Computed values

With PBEsol, we obtain for W_Al^{0} in WAl12 (No. 204) (26-atom cell) a density of states within about 0.4 eV of the Fermi level of 0.388 states/eV per atom.

Calculations on V_Al^{0} (next to 4 Ag and 8 Al) in AlAg (No. 123) (24-atom cell) with r2SCAN (remark: doubtful) yield a density of states within about 0.4 eV of the Fermi level of 0.266 states/eV per atom.

Calculations on HfZr2CN2 (No. 156) with LDA yield a density of states within about 0.4 eV of the Fermi level of 0.292 states/eV per atom.

Calculations on CoPtNi (No. 156) with PBE yield a density of states within about 0.4 eV of the Fermi level of 1.208 states/eV per atom, a spin polarisation near the Fermi level of -66.94 % and a largest spin moment on one atom of 1.894 μB.

Calculations on WMoGe2Si2 (No. 99) with LAK yield a density of states within about 0.4 eV of the Fermi level of 0.121 states/eV per atom.

Calculations on Ta_Nb in NbMo2 (No. 164) (11.1% Ta) with r2SCAN yield a density of states within about 0.4 eV of the Fermi level of 0.526 states/eV per atom.

Calculations on Li11Mg (P-6m2) with PBEsol yield a density of states within about 0.4 eV of the Fermi level of 0.451 states/eV per atom.

Calculations on Si_Al in G-phase MnAl12 (1 in 24) with r2SCAN yield a density of states within about 0.4 eV of the Fermi level of 0.277 states/eV per atom.

With PBEsol, we obtain for Si_Ge in Co2Si-type Ni2Ge (25% Si) a density of states within about 0.4 eV of the Fermi level of 0.470 states/eV per atom.

Calculations on V_N^{0} in Nb2CN (No. 59) (32-atom cell) with PBEsol yield a density of states within about 0.4 eV of the Fermi level of 0.403 states/eV per atom.

Calculations on RuCuAl4 (No. 123) with PBE yield a density of states within about 0.4 eV of the Fermi level of 0.372 states/eV per atom.

Calculations on Be2GaTi3 (No. 164) with r2SCAN yield a density of states within about 0.4 eV of the Fermi level of 0.620 states/eV per atom.